Q: What does r2SCAN give for rhombohedral As4Ga7P2Sb (space group R3m)?
A: The a-axis length is 4.011 Å, the lattice constant c is 68.85 Å, the calculated density is 5.045 g/cm³ and the nearest-neighbor distance averaged over all atoms is 2.431 Å.

Task: estimate the r2SCAN result for monoclinic Ag5V (space group P2/m) (at 6 GPa).
Answer: a-axis length 4.084 Å, lattice parameter b 3.996 Å, lattice constant c 6.350 Å, calculated density 9.987 g/cm³, nearest-neighbor distance averaged over all atoms 2.822 Å and distance from vanadium to the closest atom in its first coordination shell 2.825 Å